DFT results

With BEEF-vdW, we obtain for Mn2Au3Cu [P4/mmm] a V/N of 16.5 Å³/atom.